Calculated properties

Compound & Space group & Theory & Theoretical density [g/cm³] & Energy above the convex hull of competing phases [meV atom⁻¹] & Atomisation energy per atom [eV/atom] & DOS(EF) [per eV per atom] \\
\hline
Ca2YCu2Si2S & R-3m, #166 & r²SCAN & 3.92 & 8 & 4.60 & 0.17 \\
SrCu2Be & R-3m, #166 & r²SCAN & 4.95 & 77 & 3.37 & 0.48 \\